When HgZnPd12Fe2 [I4/mmm] is calculated with PBEsol+DMFT, the maximum PM-phase persistent d-shell moment is 2.950 μB and the largest instantaneous d-electron local moment is 3.061 μB. We ran PBEsol+DMFT on the S_O defect (site 2 of 2) in Nb2SrKO6 [Cmmm] (site fraction 1/18) and found that its maximum PM-phase persistent d-shell moment is 0.145 μB and its largest instantaneous d-electron local moment is 1.484 μB. We ran PBEsol+DMFT on the Cd_Ti defect in Ti2MgO4 [I41/amd] (site fraction 1/8) and found that its maximum PM-phase persistent d-shell moment is 0.888 μB and its largest instantaneous d-electron local moment is 1.423 μB. We ran PBEsol+DMFT on Mo2YSi2C [P4/mmm] and found that its maximum PM-phase persistent d-shell moment is 0.109 μB and its largest instantaneous d-electron local moment is 1.715 μB. When the Ni_Cr defect (site 3 of 4) in Cr3TlSe5 [P-1] (site fraction 1/12) is calculated with PBEsol+DMFT, the maximum PM-phase persistent d-shell moment is 3.141 μB and the largest instantaneous d-electron local moment is 3.376 μB. We ran PBEsol+DMFT on a copper niobate(100) slab [P-1] (3.6 Å thick layer) (remark: not the ground state) and found that its maximum PM-phase persistent d-shell moment is 0.840 μB and its largest instantaneous d-electron local moment is 0.938 μB. When a neutral F interstitial in HgMnF6 [R-3] (32-atom cell) is calculated with PBEsol+DMFT, the maximum PM-phase persistent d-shell moment is 2.959 μB and the largest instantaneous d-electron local moment is 3.111 μB. We ran PBEsol+DMFT on diiron silicide [P-3m1] and found that its maximum PM-phase persistent d-shell moment is 2.320 μB and its largest instantaneous d-electron local moment is 2.588 μB.